compound	symmetry	case	method	remark	isotropic hyperfine parameter a for ¹⁷O [MHz]	anisotropic ¹⁷O hyperfine coupling constant b (A∥ = a + 2b) [MHz]	¹⁷O quadrupolar coupling constant C_Q [MHz]	N↑ − N↓ in the atom's Voronoi cell [electrons]
alpha-quartz SiO2	P3_221, no. 154	carbon–vacancy defect pair (C_Si–V_O), charge +1, spin 1/2, about C1 symmetry, nucleus: O with 1 C at 1.28 Å and 1 Si at 1.71 Å, 4.05 Å from the atom with the most spin	PBEsol on HSE06 geometries	this charge is never the stable one	-5.08	-0.52	-8.74	0.010